Crystal & Case & Functional & Shortest H_ads–Mo_surf bond distance [Å] & Largest change in d(C–N) from the free to the adsorbed molecule [Å] & Largest change in d(C–H) from the free to the adsorbed molecule [Å] \\
\hline
NEt3 adsorbed on Mo(110), with half a layer of O in threefold hollows (2×1) & molecular adsorption, coverage 0.89 nm⁻² & r²SCAN+rVV10 & 2.52 & 0.023 & -0.013 \\